Task: estimate the optPBE-vdW result for ZrTi4VN6 (space group #156).
Answer: N(E) within ~0.4 eV of E_F 0.520 states/eV per atom

Q: What does DFT-HSE06 give for Ga2Al2Sb3P7 (space group #44)?
A: The N(E) within ~0.4 eV of E_F is 0.163 states/eV per atom.

Task: estimate the DFT-PBEsol result for Nb6MoW3 (space group Amm2).
Answer: N(E) within ~0.4 eV of E_F 0.851 states/eV per atom, VRH shear modulus G 71.92 GPa, Hill Young's modulus E_H 195.3 GPa, Γ-point frequency of the computational cell's topmost phonon branch 246.3 cm-1, Nb3Mo2–Nb3W2 mixing energy (I4/mmm endmembers as reference) 0.330 meV per atom and Poisson's ratio ν_H in the Hill approximation 0.358

Q: What does DFT-PBEsol give for TiMn3Au8 (space group #71) (remark: doubtful: it relaxed to a cell whose proportions differ from the given one's by over 8%)?
A: The N(E) within ~0.4 eV of E_F is 0.435 states/eV per atom, the spin polarization ratio near the Fermi energy is 14.51 %, the Γ-point frequency of the computational cell's topmost phonon branch is 228.0 cm-1, the maximum site-projected spin moment is 3.954 μB and the MnAu2–TiAu2 mixing energy (I4/mmm endmembers as reference) is 8.941 meV per atom.

Q: What does DFT-r2SCAN give for ScIr3B2 (space group #191)?
A: The N(E) within ~0.4 eV of E_F is 0.394 states/eV per atom.

Task: estimate the DFT-PBEsol result for Sc4HfTiIr6 (space group #12) (+1% biaxial strain in the (100) plane, other dimensions held).
Answer: N(E) within ~0.4 eV of E_F 0.494 states/eV per atom, E_strain 4.439 meV per atom and average in-plane normal stress (+ tensile, − compressive) 4.319 GPa

Task: estimate the rSCAN result for ordered Si0.25Ge0.75C (space group #6).
Answer: N(E) within ~0.4 eV of E_F 0.246 states/eV per atom

Task: estimate the DFT-r2SCAN result for Mo2WRu3Ni6 (space group C2/m) (-1.2% biaxial strain in the (001) plane).
Answer: N(E) within ~0.4 eV of E_F 0.818 states/eV per atom, E_strain 6.466 meV per atom and average in-plane normal stress (+ tensile, − compressive) -7.071 GPa

Task: estimate the GAM result for Mg3Pt6CoNi2 (space group #12) (remark: doubtful: it relaxed to a cell whose proportions differ from the given one's by over 8%).
Answer: N(E) within ~0.4 eV of E_F 0.919 states/eV per atom, spin polarization ratio near the Fermi energy -62.23 % and maximum site-projected spin moment 2.167 μB

Q: What does DFT (LDA) give for BaPbIn2N2 (space group #74)?
A: The N(E) within ~0.4 eV of E_F is 0.299 states/eV per atom.

Task: estimate the HISS+SOC result for ScNbGe (space group #129).
Answer: N(E) within ~0.4 eV of E_F 0.617 states/eV per atom

Task: estimate the DFT-HSE06 result for Y2GeS (space group #166).
Answer: N(E) within ~0.4 eV of E_F 0.192 states/eV per atom and Γ-point frequency of the computational cell's topmost phonon branch 241.3 cm-1

Q: What does DFT-r2SCAN give for NbAgCo4 (space group #216)?
A: The N(E) within ~0.4 eV of E_F is 0.972 states/eV per atom, the spin polarization ratio near the Fermi energy is -49.28 % and the maximum site-projected spin moment is 1.772 μB.

Q: What does r2SCAN+D4 give for CuAg3In (space group #8)?
A: The N(E) within ~0.4 eV of E_F is 0.274 states/eV per atom and the Ag4In–Cu4In mixing energy (I4/m endmembers as reference) is 53.73 meV per atom.

Task: estimate the HISS result for TiAl3Co4 (space group #229).
Answer: N(E) within ~0.4 eV of E_F 0.382 states/eV per atom and Γ-point frequency of the computational cell's topmost phonon branch 406.2 cm-1

Task: estimate the DFT-r2SCAN result for orthorhombic platinum monosilicide.
Answer: N(E) within ~0.4 eV of E_F 0.228 states/eV per atom

Task: estimate the DFT-r2SCAN result for Al2Pt (space group I4/mcm) (on the lattice of Al2Cu).
Answer: N(E) within ~0.4 eV of E_F 0.289 states/eV per atom, directionally averaged bare plasma frequency 7.164 eV, ab-plane unscreened plasma frequency 7.613 eV, c-axis unscreened plasma energy 6.168 eV, ρ × λ (directional average) 9.796 10⁻¹⁶ Ω m² and product of resistivity and electron mean free path in the ab plane 9.001 10⁻¹⁶ Ω m²

Task: estimate the DFT-r2SCAN result for Pd2AlSn3 (space group Pn-3m) (remark: doubtful).
Answer: N(E) within ~0.4 eV of E_F 0.365 states/eV per atom and PdAl2–PdSn2 mixing energy (Fm-3m endmembers as reference) 30.12 meV per atom

Q: What does DFT-HSE06 give for Ti2MoRuN2 (space group #44)?
A: The N(E) within ~0.4 eV of E_F is 0.369 states/eV per atom.

Q: What does optB86b-vdW give for Sc4Bi3Te (space group #65)?
A: The N(E) within ~0.4 eV of E_F is 0.424 states/eV per atom.

Task: estimate the MS0 result for La2Sc3P4As (space group #44).
Answer: N(E) within ~0.4 eV of E_F 0.100 states/eV per atom and La5P4As–Sc5P4As mixing energy (Immm endmembers as reference) 116.1 meV per atom

Q: What does DFT (LDA) give for SbTeSe4 (space group P2/m)?
A: The N(E) within ~0.4 eV of E_F is 0.370 states/eV per atom and the Γ-point frequency of the computational cell's topmost phonon branch is 188.0 cm-1.

Task: estimate the DFT-r2SCAN result for Ag10InSn (space group #12).
Answer: N(E) within ~0.4 eV of E_F 0.264 states/eV per atom, Γ-point frequency of the computational cell's topmost phonon branch 158.4 cm-1 and Ag5Sn–Ag5In mixing energy (Cmmm endmembers as reference) 0.080 meV per atom

Task: estimate the HISS result for Nb11Os (space group #71) (at 12 GPa).
Answer: N(E) within ~0.4 eV of E_F 0.814 states/eV per atom